Simulation summary

## reaction Rh(hfac)* + O* → Rh* + CF3C(O)2CHC(CF3)O* on Rh(211), hfac: hexafluoroacetylacetonate
rev-vdW-DF2 results
Rh-O separation at the saddle point for the dissociating bond: 4.51 Å
d(C–O) at the transition state for the incipient bond: 2.14 Å
magnitude of the TS imaginary frequency with the slab atoms held fixed: 153 cm^-1
net adsorbate charge at the transition state from Bader analysis: -1.47 e
zero-point energy correction to the forward activation energy: -0.04 eV